DFT results

a Si dangling bond back-bonded to three O atoms near the SiO<sub>2</sub>/Si(001) interface (3.1 Å into the amorphous SiO2 from interface 1, total charge 0, reaction: Si• + NH3 → Si-NH2 + H) was studied in HISS (remark: one path at one site in one model; the bonds that change differ from those named; not checked against measurements), where its energy of the transition state relative to the neutral dangling bond alone and NH3 in the gas equals 0.15 eV.
a near-interface As dangling bond back-bonded to three Ga atoms in HfO<sub>2</sub>/GaAs(110) (1.2 Å into the GaAs from interface 2, the lower (110) face of GaAs against HfO2, total charge 0, reaction: As• + NH3 → As-NH2 + H) was studied in r2SCAN+rVV10 (remark: one path at one site in one model; the released atom ends up bonded, not free; more than one step, with one saddle converged; not checked against measurements), where its energy of the transition state relative to the neutral dangling bond alone and NH3 in the gas equals 1.53 eV.